Within DFT-r2SCAN, Sn2Y in Cmcm, No. 63 is found to have an axial thermal expansivity (1/a)(da/dT) at 300 K of 16.6 10⁻⁶/K, an αb (300 K) of 14.7 10⁻⁶/K and a lattice thermal expansion coefficient (1/c)(dc/dT) at 300 K of 11.9 10⁻⁶/K.
Within DFT-r2SCAN, ordered In0.125Al0.875N in Cm, No. 8 is found to have an axial thermal expansivity (1/a)(da/dT) at 300 K of 2.6 10⁻⁶/K, an αb (300 K) of 3.4 10⁻⁶/K and a lattice thermal expansion coefficient (1/c)(dc/dT) at 300 K of 3.2 10⁻⁶/K.
Within DFT-r2SCAN, Zn2SiO4 in R-3 is found to have an axial thermal expansivity (1/a)(da/dT) at 300 K of 0.1 10⁻⁶/K, an αb (300 K) of 0.1 10⁻⁶/K and a lattice thermal expansion coefficient (1/c)(dc/dT) at 300 K of 1.4 10⁻⁶/K. In experiments on it, the linear thermal expansion coefficient is 0.15 10⁻⁶/K (willemite, in the basal plane, 300 K) and the linear thermal expansion coefficient is 2 10⁻⁶/K (willemite, along c, 300 K).
TiAl3 in I4/mmm was studied in DFT-r2SCAN, where its axial thermal expansivity (1/a)(da/dT) at 300 K equals 9.7 10⁻⁶/K, its αb (300 K) equals 9.7 10⁻⁶/K and its lattice thermal expansion coefficient (1/c)(dc/dT) at 300 K equals 11.6 10⁻⁶/K.